DFT-HSE06 predicts that the (10-10) surface of trigonal C2 Mo1 V1 (P-3m1, #164) (d_slab = 9.9 Å) has a workfunction of 4.67 eV.
DFT-HSE06 gives the (101) surface of Ca2MgCu4 (I4/mcm) (12.0 Å film) a workfunction of 3.28 eV.